{"compound": "Pb5S4Se", "space_group": "I4/m", "system": "(110) surface, 13.3 Å film", "method": "r²SCAN", "average nearest-neighbor distance ⟨dNN⟩ [angstrom]": 2.764, "film thickness t from the outermost nuclear positions [angstrom]": 11.82, "separation of the closest pair of atoms [angstrom]": 2.666}
{"compound": "Cd2PbSeTe2", "space_group": "Cm", "system": "(010)-oriented surface, film thickness 9.0 Å", "method": "HSE06", "average nearest-neighbor distance ⟨dNN⟩ [angstrom]": 2.753, "film thickness t from the outermost nuclear positions [angstrom]": 7.236, "separation of the closest pair of atoms [angstrom]": 2.597}
{"compound": "AuBi", "system": "(110) thin film, approximately 10 Å thick, with Cu on the outermost Au sites", "method": "PBEsol", "average nearest-neighbor distance ⟨dNN⟩ [angstrom]": 2.761, "distance between the outermost atomic planes [angstrom]": 7.817, "dNN between a substituted site and the rest of the film [angstrom]": 2.677}
{"compound": "CoW", "space_group": "R-3m", "system": "(11-20)-oriented surface, film thickness 6.7 Å", "method": "r²SCAN", "average nearest-neighbor distance ⟨dNN⟩ [angstrom]": 2.475, "film thickness t from the outermost nuclear positions [angstrom]": 5.126, "separation of the closest pair of atoms [angstrom]": 2.339}
{"compound": "AuCoCu4Sn6", "space_group": "C2/m", "system": "(100)-oriented surface, film thickness 18.7 Å", "method": "r²SCAN", "average nearest-neighbor distance ⟨dNN⟩ [angstrom]": 2.562, "film thickness t from the outermost nuclear positions [angstrom]": 17.76, "separation of the closest pair of atoms [angstrom]": 2.476}
{"compound": "AuScSi", "space_group": "P-6m2", "system": "(11-20)-oriented surface, film thickness 4.2 Å", "method": "r²SCAN", "average nearest-neighbor distance ⟨dNN⟩ [angstrom]": 2.615, "film thickness t from the outermost nuclear positions [angstrom]": 2.236, "separation of the closest pair of atoms [angstrom]": 2.537}
{"compound": "Ta2Co2AlSb", "space_group": "I-42d", "system": "(110) surface, 8.2 Å film", "method": "r²SCAN", "average nearest-neighbor distance ⟨dNN⟩ [angstrom]": 2.422, "film thickness t from the outermost nuclear positions [angstrom]": 6.764, "separation of the closest pair of atoms [angstrom]": 2.367}
{"compound": "Au8Cu2Mn", "space_group": "C2/m", "system": "(001)-oriented surface, film thickness 12.1 Å", "method": "PBEsol", "average nearest-neighbor distance ⟨dNN⟩ [angstrom]": 2.670, "film thickness t from the outermost nuclear positions [angstrom]": 11.21, "separation of the closest pair of atoms [angstrom]": 2.575}
{"compound": "RbCdIrCl6", "space_group": "P312", "system": "(11-20) surface, 9.8 Å film", "method": "HSE06", "average nearest-neighbor distance ⟨dNN⟩ [angstrom]": 2.439, "film thickness t from the outermost nuclear positions [angstrom]": 9.522, "separation of the closest pair of atoms [angstrom]": 2.232}
{"compound": "BiCuF2S", "space_group": "Cmcm", "system": "(100)-oriented surface, film thickness 3.8 Å", "method": "HSE06", "average nearest-neighbor distance ⟨dNN⟩ [angstrom]": 2.164, "film thickness t from the outermost nuclear positions [angstrom]": 2.824, "separation of the closest pair of atoms [angstrom]": 2.162}
{"compound": "PtRhSr4", "space_group": "C2/c", "system": "(001)-oriented surface, film thickness 5.6 Å", "method": "r²SCAN", "average nearest-neighbor distance ⟨dNN⟩ [angstrom]": 2.925, "film thickness t from the outermost nuclear positions [angstrom]": 3.785, "separation of the closest pair of atoms [angstrom]": 2.683}
{"compound": "IrSiTa", "space_group": "Pnma", "system": "(110)-oriented surface, film thickness 8.1 Å", "method": "r²SCAN", "average nearest-neighbor distance ⟨dNN⟩ [angstrom]": 2.434, "film thickness t from the outermost nuclear positions [angstrom]": 7.229, "separation of the closest pair of atoms [angstrom]": 2.280}